{"formula": "CdTe", "sg": "F-43m", "case": "intrinsic stacking fault on (111), with 2×10²⁰ free electrons per cm³", "xc": "LDA on r²SCAN geometries", "remark": "not checked against measurements", "fault energy [mJ/m²]": 15.9}
{"formula": "Si2N2O", "sg": "Cmc21", "case": "vacancy of O, charge +1, spin 1/2, about Cs symmetry, nucleus: N with 3 Si at 1.70 to 1.75 Å, 1.7 Å from the atom with the most spin, mean of 2 alike", "xc": "r²SCAN on HSE06 geometries", "remark": "this charge is never the stable one; in a test radical the isotropic part was over 25% off the all-electron value", "isotropic ¹⁴N hyperfine coupling a [MHz]": 18.3, "axial ¹⁴N hyperfine coupling b (A∥ = a + 2b) [MHz]": 2.75}
{"formula": "amorphous InGaZnO4", "case": "O atom (bonded to 2 Ga and 1 Zn; 3.69 Å from the defect) at an O vacancy holding one H (charge +1; as H on metal; the missing O was bonded to 3 In and 1 Zn; nearest metals In at 2.1 Å, In at 2.3 Å, In at 2.4 Å, Zn at 2.4 Å and Zn at 3.0 Å)", "xc": "LAK on r²SCAN geometries", "remark": "such values missed their lab check; a learned potential made the glass", "quadrupole coupling C_Q of ¹⁷O [MHz]": 3.63}
{"formula": "amorphous Al₂O₃ with 7.2 OH/nm²", "case": "(1,3-cyclohexadiene)(p-cymene)ruthenium adsorbed, 1.11 nm² surface unit cell, gas-phase pressure of 10 Pa", "xc": "transition-state theory on ωB97M-V//r²SCAN+rVV10", "remark": "not checked against measurements; includes a surface proton's move; one patch of a glass that a learned potential made; the slab has a lower form", "log10 of the equilibrium fractional coverage by the intact molecule, ignoring reactions (250 °C)": -2.0}